First-principles data

Within r2SCAN, CuO4Y2 in Cmce is found to have a calculated E_g of 0.72 eV. BIn4 in P2/m was studied in r2SCAN, where its volumetric mass density equals 6.79 g/cc, its cohesive energy equals 3.10 eV atom⁻¹ and its total DOS at the Fermi energy equals 0.36 per eV per atom. Fe2GaLa6 in Immm was studied in r2SCAN, where its total magnetic moment per atom equals 0.01 μB per atom. Within r2SCAN, LaV2Cu2 in P-3m1 is found to have a volumetric mass density of 6.72 g/cc, a decomposition energy ΔE_d (compound minus competing phases) of 106 meV atom⁻¹, a cohesive energy of 4.22 eV atom⁻¹ and a total DOS at the Fermi energy of 0.77 per eV per atom. Within r²SCAN+rVV10, Bi4Pd3Rh2 in Pmmn is found to have a mean atomic volume of 20.6 Å³/atom. Within r²SCAN+rVV10, MgN2V in P2_1/c (remark: the magnetic order is undecided) is found to have a maximum on-site magnetic moment of 0.78 μ_B, a J_s of 0.24 T, an abs(P(E_F)) of 100 % and a min(E_non-FM) − E_FM of 3.4 meV per magnetic atom. Within HSE06, SrZn2O3 in Immm is found to have a calculated smallest valence-to-conduction band separation at the same k-point of 3.63 eV. FeKO2 in R3 (transition: Néel) was studied in r²SCAN linear response, where its Curie-Weiss temperature from linear response equals -1567 K. AsFeO4 in I4_1md was studied in a study of an altermagnet's splitting in HSE06 (with r²SCAN+U's k-mesh correction) (remark: from a coarse k-mesh), where its HSE06-calculated average altermagnetic (AM) splitting of opposite-spin bands equals 0.161 eV. Within r2SCAN, La5Cu4GaAl15 in P1 is found to have a mean atomic volume of 19.8 Å³/atom. AlN4TaTi in P4_122 was studied in r2SCAN, where its volumetric mass density equals 6.76 g/cc, its decomposition energy ΔE_d (compound minus competing phases) equals 100 meV atom⁻¹ and its cohesive energy equals 6.48 eV atom⁻¹. Within HSEsol, BiO4Ru in C2/c is found to have a calculated smallest valence-to-conduction band separation at the same k-point of 1.37 eV, a volumetric mass density of 8.63 g/cc and a decomposition energy ΔE_d (compound minus competing phases) of -3 meV atom⁻¹.